Calculated properties

According to r²SCAN, CaMg5Pd2 (space group Amm2) has a formation energy of -0.4 eV per atom.
According to r²SCAN, Ca10V6O25 (space group P-6) has a V/N of 14 Å³/atom.